Calculated properties

* MoFeNi2 (P4/mmm): PBEsol (remark: doubtful: the run may have ended in a false, metastable or unconverged electronic or spin state) electronic density of states near the Fermi level (within about 0.2 eV) 2.314 states/eV per atom, average vF 1.665 10⁵ m/s, maximum local spin moment 0.000 μB